Calculated properties

Si(111) surface whose outermost atoms are each bonded to one terminal H, ordered monolayer of the alkene C13H24 (Si-H* + R-CH=CH2 → Si-CH2CH2R*, R = undec-10-enyl), molecular coverage 5.21 nm⁻², 2 per periodic cell by rev-vdW-DF2 (remark: this kind of calculation missed its lab check; such changes were mostly too negative) -> work function shift relative to the uncoated surface, from the vacuum potential step in the absence of band bending -0.57 eV